Calculated properties

| Formula | Space group | Theory | Calculated band gap E_g [eV] | lab value |
|---|---|---|---|---|
| CuAu-type InCuS2 | - | DFT (r2SCAN) | 0.32 | InCuS2 (chalcopyrite, I-42d): band gap 1.53 eV |
| GdSeF | P4/nmm, no. 129 | hybrid DFT (HSE06) | 1.82 | - |
| defect chalcopyrite In2CdSe4 | - | HSE06 with spin-orbit coupling | 1.71 | band gap 1.3 eV (β, indirect, absorption edge) |
| In2MnF6 | P-1, no. 2 | hybrid DFT (HSE06) | 3.56 | - |
| V6Cd2Mg3Cu3PbO24 | P1, no. 1 | r2SCAN+U | 1.89 | - |
| monoclinic Y2O3 | - | PBE0 | 6.38 | Y2O3 (Ia-3): band gap 5.6 eV (approximate) |
| Cu3BS4 | I-42m, no. 121 | hybrid DFT (HSE06) | 0.00 | - |
| CdSbP | C2, no. 5 | r2SCAN+rVV10 | 0.46 | - |
| SnLa2O5 | Pnma, no. 62 | r2SCANh | 4.39 | - |
| corundum-type In2S3 | - | DD-r2SCANH with spin-orbit coupling | 1.79 | In2S3 (β, I41/amd): band gap 2.1 eV (indirect) |
| Mn3FeS6 | Pm | hybrid DFT (HSE06) | 1.74 | - |
| La7GeP5 | Cmcm | r2SCAN+rVV10 | 0.00 | - |